First-principles data

A top Al atom (originally bonded to 2 O and 2 F) carrying 1 PMe3 on F-covered amorphous Al2O3 (7.2 F atoms/nm²) (cell area 1.11 nm²) was studied in r2SCAN+rVV10 (remark: one patch of a glass that a learned potential made; the surface is metastable, as it has a lower form), where its Bader charge on Al equals 2.54 e, its total Bader charge on the ligands equals 0.12 e, its displacement of the Al atom toward the vacuum equals -0.38 Å, its shortest bond length between the Al atom and the surface equals 1.79 Å and its N_b(Al–surface), remaining equals 4.